Q: What does HSE06 (partly with r2SCAN force constants) + T-matrix and Boltzmann transport give for Rh on Ga's site in β-Ga2O3 (C2/m) (octahedral Ga site, neutral, 1e20 defects/cm³, averaged over directions) (remark: the same calculation in r2SCAN missed its lab check)?
A: The 200 K lattice thermal conductivity is 26.1 W/(m·K), the 400 K lattice thermal conductivity is 11.4 W/(m·K) and the 600 K lattice thermal conductivity is 7.42 W/(m·K).